Task: estimate the r²SCAN+rVV10 result for C17H16ClNO [P21].
Answer: N 2p orbital occupancy per atom 3.8, occupied N 2p band centre relative to the VBM -5.52 eV, Cl 3p orbital occupancy per atom 5.1 and occupied Cl 3p band centre relative to the VBM -3.41 eV

Task: estimate the r²SCAN+rVV10 result for monoclinic TlCuMnTe2Se [P2_1/m, #11].
Answer: Tl 6s orbital occupancy per atom 1.9, centre of gravity of the occupied Tl 6s states with respect to the Fermi energy -5.08 eV, Tl 6p orbital occupancy per atom 1.1, Cu 3d orbital occupancy per atom 9.8, centre of gravity of the occupied Cu 3d states with respect to the Fermi energy -2.69 eV and Mn 3d orbital occupancy per atom 5.4

Q: What does r2SCAN meta-GGA give for cubic Cs2RbZnF6 [Fm-3m, #225]?
A: The Cs 5p orbital occupancy per atom is 5.9, the centre of gravity of the occupied Cs 5p states with respect to the Fermi energy is -5.46 eV, the Rb 4p orbital occupancy per atom is 5.9, the centre of gravity of the occupied Rb 4p states with respect to the Fermi energy is -7.82 eV, the Zn 3d orbital occupancy per atom is 9.7 and the centre of gravity of the occupied Zn 3d states with respect to the Fermi energy is -4.57 eV.

Task: estimate the r2SCAN meta-GGA result for tetragonal La2Pd4AuAl3 [P-4m2, #115].
Answer: La 5d orbital occupancy per atom 2.0, centre of gravity of the occupied La 5d states with respect to the Fermi energy -2.52 eV, La 4f orbital occupancy per atom 0.2, centre of gravity of the occupied La 4f states with respect to the Fermi energy -2.00 eV, Pd 4d orbital occupancy per atom 9.3 and centre of gravity of the occupied Pd 4d states with respect to the Fermi energy -3.51 eV

Task: estimate the r2SCAN meta-GGA result for hexagonal LaGaSi [P6_3/mmc, #194].
Answer: La 5d orbital occupancy per atom 2.2, centre of gravity of the occupied La 5d states with respect to the Fermi energy -2.36 eV, La 4f orbital occupancy per atom 0.1, centre of gravity of the occupied La 4f states with respect to the Fermi energy -1.99 eV, Ga 4s orbital occupancy per atom 1.0 and centre of gravity of the occupied Ga 4s states with respect to the Fermi energy -7.87 eV

Task: estimate the r²SCAN+rVV10 result for orthorhombic BaThBr6 [Pmma, #51].
Answer: Ba 5p orbital occupancy per atom 6.0, occupied Ba 5p band centre relative to the VBM -11.45 eV, Th 6d orbital occupancy per atom 2.1, Th 5f orbital occupancy per atom 0.6, occupied Th 5f band centre relative to the VBM -1.67 eV and Br 4p orbital occupancy per atom 5.4

Q: What does r²SCAN+rVV10 give for Cs4Ca3InCl12 [Im-3m]?
A: The Cs 5p orbital occupancy per atom is 6.0, the occupied Cs 5p band centre relative to the VBM is -8.96 eV, the In 5s orbital occupancy per atom is 1.3, the occupied In 5s band centre relative to the VBM is -4.27 eV, the In 5p orbital occupancy per atom is 1.2 and the Cl 3p orbital occupancy per atom is 5.7.

Task: estimate the r2SCAN meta-GGA result for orthorhombic Rh3PtGe2 [Pmc2_1, #26].
Answer: Ge 4p orbital occupancy per atom 2.6 and centre of gravity of the occupied Ge 4p states with respect to the Fermi energy -4.70 eV

Q: What does r2SCAN meta-GGA give for trigonal VNi2P2 [P-3m1, #164]?
A: The V 3d orbital occupancy per atom is 4.0, the centre of gravity of the occupied V 3d states with respect to the Fermi energy is -2.05 eV, the Ni 3d orbital occupancy per atom is 8.8, the centre of gravity of the occupied Ni 3d states with respect to the Fermi energy is -2.69 eV, the P 3p orbital occupancy per atom is 3.9 and the centre of gravity of the occupied P 3p states with respect to the Fermi energy is -4.91 eV.

Q: What does r²SCAN+rVV10 give for monoclinic Pb6Sb2AsI3 [C2/m, #12]?
A: The Pb 6s orbital occupancy per atom is 1.9, the centre of gravity of the occupied Pb 6s states with respect to the Fermi energy is -8.56 eV, the Pb 6p orbital occupancy per atom is 1.8, the Sb 5s orbital occupancy per atom is 1.6, the centre of gravity of the occupied Sb 5s states with respect to the Fermi energy is -9.42 eV and the Sb 5p orbital occupancy per atom is 3.6.

Q: What does r2SCAN meta-GGA give for Rh2PtSn4 [R-3m]?
A: The Rh 4d orbital occupancy per atom is 8.5, the centre of gravity of the occupied Rh 4d states with respect to the Fermi energy is -2.56 eV, the Pt 5d orbital occupancy per atom is 9.0, the centre of gravity of the occupied Pt 5d states with respect to the Fermi energy is -3.55 eV, the Sn 5s orbital occupancy per atom is 1.4 and the centre of gravity of the occupied Sn 5s states with respect to the Fermi energy is -7.63 eV.

Q: What does r²SCAN+rVV10 give for monoclinic C5H8N4OS [P2_1/c, #14]?
A: The C 2p orbital occupancy per atom is 2.5, the occupied C 2p band centre relative to the VBM is -5.87 eV, the H 1s orbital occupancy per atom is 0.5, the occupied H 1s band centre relative to the VBM is -7.31 eV, the O 2p orbital occupancy per atom is 4.7 and the occupied O 2p band centre relative to the VBM is -4.10 eV.